orthorhombic tridymite (silicon dioxide) in C2221, (100) in-plane biaxial strain of +3% / BKS (force field) / ΔE vs. the undeformed cell: 7.669 meV/atom / average in-plane normal stress (+ tensile, − compressive): 2.891 GPa
rhombohedral potassium niobium oxide, under uniaxial strain of -0.8% in the [11-20] direction / DFT-PBE / ΔE vs. the undeformed cell: 0.241 meV/atom / longitudinal stress in uniaxial tension (+) or compression (−): -0.686 GPa
SnGeO4 in Cmmm, under uniaxial strain of +3% in the [001] direction / rigid-ion Morse (force field) / ΔE vs. the undeformed cell: 10.34 meV/atom / longitudinal stress in uniaxial tension (+) or compression (−): 10.20 GPa
Li2MgZrO4 in I-4m2, +0.8% uniaxial strain along [001] / DFT-r2SCAN / ΔE vs. the undeformed cell: 0.186 meV/atom / longitudinal stress in uniaxial tension (+) or compression (−): 0.740 GPa
AgMnO2 in Cmcm, (001) in-plane biaxial strain of +3%, no out-of-plane cell relaxation / MACE-MPA-0 (machine-learned potential) / ΔE vs. the undeformed cell: 14.81 meV/atom / average in-plane normal stress (+ tensile, − compressive): 5.506 GPa
HfZr4CN4 in R3m, +3% biaxial strain in the (0001) plane, other dimensions held / PET-MAD-S 1.6 (machine-learned potential) / ΔE vs. the undeformed cell: 33.15 meV/atom / average in-plane normal stress (+ tensile, − compressive): 13.89 GPa
La2WO6 in I-42m, (001) in-plane biaxial strain of +2%, no out-of-plane cell relaxation / DFT-PBEsol / ΔE vs. the undeformed cell: 8.197 meV/atom / average in-plane normal stress (+ tensile, − compressive): 4.109 GPa
wurtzite AlAs in P63mc, -3.6% uniaxial strain along [11-20], other dimensions held / GFN1-xTB (tight binding) / ΔE vs. the undeformed cell: 9.982 meV/atom / longitudinal stress in uniaxial tension (+) or compression (−): -4.264 GPa
GeSiO4 in C2, under uniaxial strain of -1.5% in the [001] direction / MACE-MPA-0 (machine-learned potential) / ΔE vs. the undeformed cell: 0.518 meV/atom / longitudinal stress in uniaxial tension (+) or compression (−): -0.660 GPa
MoS2, sheet, -1.6% biaxial strain in its plane / REBO (force field) / ΔE vs. the undeformed cell: 9.421 meV/atom / mean in-plane 2D stress (positive = tensile): -3.387 N/m
WMoO6 in P4cc, -2.25% biaxial strain in the (001) plane, other dimensions held / PET-OMat-S (machine-learned potential) / ΔE vs. the undeformed cell: 7.860 meV/atom / average in-plane normal stress (+ tensile, − compressive): -4.379 GPa
Cd2Hg2S2TeSe in Pm, under uniaxial strain of +2.4% in the [001] direction / DFT-PBE / ΔE vs. the undeformed cell: 2.108 meV/atom / longitudinal stress in uniaxial tension (+) or compression (−): 1.008 GPa
Mo3CrS4Se4 in P3m1, under uniaxial strain of -0.8% in the [11-20] direction / rVV10 / ΔE vs. the undeformed cell: 0.697 meV/atom / longitudinal stress in uniaxial tension (+) or compression (−): -1.399 GPa
potassium trifluorozincate fluoroperovskite, under uniaxial strain of -0.8% in the [001] direction / DFT-PBE / ΔE vs. the undeformed cell: 0.239 meV/atom / longitudinal stress in uniaxial tension (+) or compression (−): -0.732 GPa
2H-MoTe2 in P63/mmc, -0.75% biaxial strain in the (0001) plane / optB88-vdW / ΔE vs. the undeformed cell: 1.423 meV/atom / average in-plane normal stress (+ tensile, − compressive): -1.086 GPa
alpha-aluminium oxide in R-3c, (0001) in-plane biaxial strain of -2.4% / SevenNet-0 (machine-learned potential) / ΔE vs. the undeformed cell: 17.59 meV/atom / average in-plane normal stress (+ tensile, − compressive): -13.86 GPa
CoNiAl3 in R3m, (0001) in-plane biaxial strain of -3% / EAM (force field) / ΔE vs. the undeformed cell: 28.09 meV/atom / average in-plane normal stress (+ tensile, − compressive): -11.91 GPa
Bi6Te5Se in P3m1, +1% uniaxial strain along [1-100] / DFT (LDA) / ΔE vs. the undeformed cell: 0.555 meV/atom / longitudinal stress in uniaxial tension (+) or compression (−): 0.553 GPa
ScGaAl6N8 in C2/m, (100) in-plane biaxial strain of +1.5% / PET-OMat-S (machine-learned potential) / ΔE vs. the undeformed cell: 4.823 meV/atom / average in-plane normal stress (+ tensile, − compressive): 5.438 GPa
Sc4AlN5 in R-3m, under uniaxial strain of -1.5% in the [11-20] direction / PET-OMat-S (machine-learned potential) / ΔE vs. the undeformed cell: 2.698 meV/atom / longitudinal stress in uniaxial tension (+) or compression (−): -5.381 GPa
W2MoO9 in Cmmm, (001) in-plane biaxial strain of +1% / PET-OMAD-S (machine-learned potential) / ΔE vs. the undeformed cell: 4.038 meV/atom / average in-plane normal stress (+ tensile, − compressive): 4.250 GPa
TaNbN2 in P-6m2, (11-20) in-plane biaxial strain of +3% / PET-MAD-S 1.6 (machine-learned potential) / ΔE vs. the undeformed cell: 30.17 meV/atom / average in-plane normal stress (+ tensile, − compressive): 14.94 GPa
Ba3SrO2I4 in Cm, under uniaxial strain of -2.4% in the [010] direction / MACE-MPA-0 (machine-learned potential) / ΔE vs. the undeformed cell: 2.562 meV/atom / longitudinal stress in uniaxial tension (+) or compression (−): -0.923 GPa
brookite titania in Pbca, under uniaxial strain of +1.5% in the [010] direction / rigid-ion Morse (force field) / ΔE vs. the undeformed cell: 1.905 meV/atom / longitudinal stress in uniaxial tension (+) or compression (−): 3.773 GPa